[PBEsol] Hf3TiZn4 (#229): average DOS within approximately ±0.4 eV of the Fermi level = 0.528 states/eV per atom, G_Hill = 53.39 GPa, E_VRH = 140.4 GPa, highest Γ-point phonon frequency of the simulation cell = 252.6 cm-1, νH = 0.315, polycrystalline longitudinal sound velocity = 4.346 km/s
[LDA] LaYH4 (#123), 1/1 superlattice: average DOS within approximately ±0.4 eV of the Fermi level = 0.279 states/eV per atom, G_Hill = 43.80 GPa, E_VRH = 111.2 GPa, νH = 0.269, polycrystalline longitudinal sound velocity = 5.222 km/s, transverse sound velocity vt of the polycrystalline aggregate = 2.935 km/s
[AM05] NbRhSb (#216): average DOS within approximately ±0.4 eV of the Fermi level = 1.149 states/eV per atom, maximum spin magnetic moment on a single atom = 0.000 Bohr magnetons
[HSE12s] Sr2Ni2SiGe5 (#38): average DOS within approximately ±0.4 eV of the Fermi level = 0.274 states/eV per atom, energy of mixing ΔE_mix (reference states: SrNiSi3 and SrNiGe3, both in space group I4mm) = 7.554 meV per atom
[BLYP] BaPdGe3 (#42): average DOS within approximately ±0.4 eV of the Fermi level = 0.402 states/eV per atom
[MS-PBEl] MnCu (#123): average DOS within approximately ±0.4 eV of the Fermi level = 0.459 states/eV per atom, maximum spin magnetic moment on a single atom = 3.773 Bohr magnetons
[mTASK] Nb2TiSnS8 (#2), ε = +3% along [001], all other strain components zero: average DOS within approximately ±0.4 eV of the Fermi level = 0.373 states/eV per atom
[r2SCAN] VAu5 (#10), ε_biax = +1.5% in the (001) plane, all other strains zero: average DOS within approximately ±0.4 eV of the Fermi level = 0.472 states/eV per atom, highest Γ-point phonon frequency of the simulation cell = 176.1 cm-1, maximum spin magnetic moment on a single atom = 2.701 Bohr magnetons, elastic strain energy = 6.851 meV per atom, mean in-plane stress σ∥ (positive = tensile) = 4.134 GPa
[HSE06] Sc3GeC (#221): average DOS within approximately ±0.4 eV of the Fermi level = 0.380 states/eV per atom, highest Γ-point phonon frequency of the simulation cell = 586.4 cm-1
[HSE03+SOC] Au2TeS (#36) (remark: doubtful: it relaxed to a cell whose proportions differ from the given one's by over 8%): average DOS within approximately ±0.4 eV of the Fermi level = 0.135 states/eV per atom
[vdW-DF-cx] V2Pt3Pd (#25): average DOS within approximately ±0.4 eV of the Fermi level = 0.739 states/eV per atom
[HSE03] Zr4Ta4SiGe3 (#38): average DOS within approximately ±0.4 eV of the Fermi level = 0.420 states/eV per atom
[PBEsol] La6AsP3Se2 (#5): average DOS within approximately ±0.4 eV of the Fermi level = 0.339 states/eV per atom
[r2SCAN] La3YPSbBi2 (#6): average DOS within approximately ±0.4 eV of the Fermi level = 0.151 states/eV per atom, highest Γ-point phonon frequency of the simulation cell = 202.8 cm-1, energy of mixing ΔE_mix (reference states: La4PSbBi2 and Y4PSbBi2, both in space group P2/m) = 5.603 meV per atom
[r2SCAN] Nb3SeTe8 (C2/m): average DOS within approximately ±0.4 eV of the Fermi level = 0.635 states/eV per atom
[r2SCAN] WF5 (C2/c), -1.2% biaxial strain in the (001) plane: average DOS within approximately ±0.4 eV of the Fermi level = 0.550 states/eV per atom